{"compound": "BiTiO4", "space_group": "P-1", "method": "r2SCAN meta-GGA", "modulus of elasticity in shear [GPa]": 70, "modulus of elasticity [GPa]": 181}
{"compound": "ErCrTeO6", "space_group": "P-31c", "method": "r2SCAN+U", "modulus of elasticity in shear [GPa]": 86, "modulus of elasticity [GPa]": 220}
{"compound": "Ti4Zn2N", "space_group": "Fd-3m", "method": "r2SCAN meta-GGA", "modulus of elasticity in shear [GPa]": 72, "modulus of elasticity [GPa]": 186}
{"compound": "Ti2GeN", "space_group": "P63/mmc", "method": "DFT (PBEsol)", "modulus of elasticity in shear [GPa]": 97, "modulus of elasticity [GPa]": 248}